{"compound": "interstitial hydrogen in the Σ9 (221)[11̄0] symmetrical tilt boundary of CsCl-structured NiAl", "system": "with 4.06 solute atoms per square nanometre", "method": "r²SCAN", "remark": "a lower structure may exist", "shortest hydrogen-nickel distance [Å]": 1.60, "expansion normal to the boundary relative to the clean boundary [Å]": 0.09}